DFT results

Compound, Symmetry, Theory, Result
NbS2ICl, P-1, r²SCAN+rVV10, "mean relative phonon linewidth at 300 K (dispersion-corrected r2SCAN) 1.1 %; maximum-to-minimum directional phonon thermal conductivity ratio at 300 K from vdW-corrected r²SCAN 7.6; phonon mean free path at which the normalized cumulative κL reaches 0.5 (BTE with r2SCAN, T = 300 K) 54.4 nm; directionally averaged lattice thermal conductivity κl at 300 K for a monoisotopic composition (Peierls–Boltzmann equation, r2SCAN) 4.65 W/m-K; four-phonon scattering fraction for heat-carrying modes at 300 K from the Boltzmann transport equation with r2SCAN 6 %; κ_lat along the highest-conductivity axis (T = 300 K, r2SCAN+rVV10) 7.6 W/m-K"
Nb3SeBr7, P3m1, r²SCAN+D4, "mean relative phonon linewidth at 300 K (dispersion-corrected r2SCAN) 1.0 %; maximum-to-minimum directional phonon thermal conductivity ratio at 300 K from vdW-corrected r²SCAN 6.6; phonon mean free path at which the normalized cumulative κL reaches 0.5 (BTE with r2SCAN, T = 300 K) 53.2 nm; directionally averaged lattice thermal conductivity κl at 300 K for a monoisotopic composition (Peierls–Boltzmann equation, r2SCAN) 3.89 W/m-K; κ_lat along the highest-conductivity axis (T = 300 K, r2SCAN+rVV10) 5.4 W/m-K; four-phonon scattering fraction for heat-carrying modes at 300 K from the Boltzmann transport equation with r2SCAN 4 %"
ZnAgCsTe2, Cmme, Boltzmann equation in r²SCAN+rVV10, mean relative phonon linewidth at 300 K (dispersion-corrected r2SCAN) 14.9 %